DFT results

Calculations on In and Zr on each other's sites in Zr4In2N in I41/amd (charge: 0) with r2SCAN yield a site-exchange energy for two neighboring atoms of 2.19 eV.
Calculations on Bi and Cu on each other's sites in BiCuF6 in R-3 (charge: 0) with r2SCAN yield a site-exchange energy for two neighboring atoms of 0.40 eV.